Calculated properties

According to rev-vdW-DF2, adsorbed Cl atom on CoSi2(110) with mixed Co–Si termination has a shortest Cl–Si bond length between adsorbate and surface of 2.22 Å and a shortest Cl–Co bond length between adsorbate and surface of 2.39 Å.
According to rev-vdW-DF2, MoOCl3 adsorbed on the silicon-terminated (112) face of tetragonal MoSi2 already covered with 12.1 oxygen atoms per square nanometer (lateral cell area: 1.24 nm²) (remark: the surface itself rearranges; it may split as it lands; the layer has a lower arrangement that the search missed; may include a further rebuilding of the surface) has a shortest Cl–Si bond length between adsorbate and surface of 2.51 Å, a longest Mo-Cl bond length in the adsorbate of 2.35 Å and a r(Mo–O) within the adsorbate of 1.67 Å.
According to r2SCAN+rVV10, atomic Cl adsorbed on amorphous Si3N4 with 4.3 NH2 and 4.3 NH per nm² (0.86/nm² coverage) (remark: one small patch, and a learned potential made the glass; the surface is metastable, as it has a lower form; a bond of the surface opens) has a shortest bond from adsorbate Cl to surface Si of 2.11 Å.